r²SCAN predicts that PdPtF6 (space group P21/c) has an average electron effective mass of 3.00 m0.

r²SCAN gives tetragonal BaU<sub>2</sub>O<sub>7</sub> (barium diuranate) (space group I4<sub>1</sub>/amd) a number of electrons in occupied 2p states per O atom of 4.5 and an O 2p-band center vs. VBM (occupied states) of -2.21 eV.

r²SCAN+rVV10 predicts that RbLiZrTe3 (space group P21/m) has a minimum Li–Te interatomic distance of 2.72 Å, a minimum Zr–Te interatomic distance of 2.83 Å and a minimum Rb–Te interatomic distance of 3.61 Å.

r²SCAN predicts that orthorhombic ZrGe (zirconium monogermanide) (space group Cmcm) has an orbital-resolved DOS at E<sub>F</sub> for Zr 4d (eV⁻¹ per Zr atom) of 0.45, an orbital-resolved DOS at E<sub>F</sub> for Ge 4s (eV⁻¹ per Ge atom) of 0.017 and an orbital-resolved DOS at E<sub>F</sub> for Ge 4p (eV⁻¹ per Ge atom) of 0.092.

r²SCAN gives monoclinic Ga<sub>2</sub>Au<sub>8</sub>Cr (space group C2/m) a net magnetization of 0.4 μ_B/atom.

r²SCAN gives cubic AgCu<sub>4</sub>Y (space group F-43m) an imaginary part of the interband dielectric function at 0.5 eV of 143, an imaginary part of the interband dielectric function at 0.75 eV of 53, an imaginary part of the interband dielectric function at 1 eV of 16, an imaginary part of the interband dielectric function at 1.25 eV of 9.4, an imaginary part of the interband dielectric function at 1.5 eV of 11 and an imaginary part of the interband dielectric function at 2 eV of 21.

r²SCAN predicts that cubic IrAsSe (space group P2<sub>1</sub>3) has a number of electrons in occupied 5d states per Ir atom of 7.9, an Ir 5d-band center vs. VBM (occupied states) of -2.43 eV, a number of electrons in occupied 4s states per As atom of 1.7, an As 4s-band center vs. VBM (occupied states) of -10.71 eV, a number of electrons in occupied 4p states per As atom of 3.3 and an As 4p-band center vs. VBM (occupied states) of -3.44 eV.

r²SCAN+U gives BiNiTaO6 (space group P42nm) a Ni quadrupolar coupling constant C<sub>Q</sub> (absolute value) of 6.21 MHz, a highest-frequency Ni NQR line of 3.23 MHz, a V<sub>zz</sub>(Ta) of -11.7 ×10²¹ V/m², a quadrupole asymmetry parameter for tantalum of 0.63, a Ta quadrupolar coupling constant C<sub>Q</sub> (absolute value) of 895 MHz and a highest-frequency Ta NQR line of 184 MHz.

r²SCAN gives Ni2InS3 (space group P-3m1) a S quadrupolar coupling constant C<sub>Q</sub> (absolute value) of 7.11 MHz and a highest-frequency S NQR line of 4.03 MHz.

r²SCAN gives cubic In<sub>2</sub>Ni (space group Fm-3m) a CIELAB lightness L* of 76, a redness (a*) of 1, a b* of -15 and a chroma (C*<sub>ab</sub>) of 15.

r²SCAN predicts that Sr2Ir3PtAs4 (space group P-4m2) has an enthalpy of formation of -0.7 eV/atom.

r²SCAN gives tetragonal Al<sub>4</sub>Au<sub>3</sub>MgLa<sub>2</sub> (space group P-4m2) a free-carrier plasma frequency of 4.60 eV, a Fermi velocity v<sub>F</sub> (rms) of 6.07 ×10⁵ m/s, a ρ<sub>0λ</sub> product of 14.8 ×10⁻¹⁶ Ω m², a plasma frequency along the direction where it is lowest of 3.62 eV, a maximum Drude plasma frequency of 5.01 eV and an electrical resistivity times electron mean free path (ρ·λ) for transport along the best axis of 12.7 ×10⁻¹⁶ Ω m².